Calculated properties

We ran DFT (LDA) on a two-dimensional (2D) nanosheet of Al2Si2P3Br3 in P31m (2-layer slab) (remark: doubtful) and found that its CBM depth below vacuum is 4.1 eV.
We ran DFT (LDA) on a two-dimensional (2D) nanosheet of ScBi4SbTe9 in Cm (1-layer) (remark: doubtful) and found that its CBM depth below vacuum is 4.5 eV.
We ran DFT-r2SCAN on the (100) surface of KAuTe2 in P4/mbm (4.0 Å film) and found that its CBM depth below vacuum is 4.0 eV.
When the (11-20) surface of MgCd2HgTe4 in R3m (9.2 Å film) is calculated with DFT-r2SCAN, the CBM depth below vacuum is 3.8 eV.